Calculated properties

## V5MoFe4 in P4/mmm, (110) surface, 6.2 Å film
vdW-DF2 results
remark: doubtful: it includes the strain energy of another functional's geometry
surface energy: 2.10 J/m²

## NiSiP2 in P-4m2, neutral vacant Ni site, pure-element reservoirs, 32-atom supercell
GGA-PBEsol results
formation energy: 2.08 eV

## HP3-silicon disulfide, Ni atom occupying a Si lattice site, 1 out of 8
CAM-B3LYP results
calculated gap between filled and empty levels: 3.659 eV
net spin moment of the cell: 2 μB
largest spin moment on one atom: 1.022 μB

## Hf4InN in P2/m
GGA-PBEsol results
shear modulus (Hill average): 64.94 GPa
Young's modulus (Hill average): 168.5 GPa
Poisson's ratio (Hill average): 0.297